First-principles data

Cu₃InGa₂O₆ in C2/m / B3LYP (remark: doubtful: it includes the strain energy of another functional's geometry) / mixing energy relative to CuGaO₂ and CuInO₂ in the R3̄m structure: 18.18 meV/atom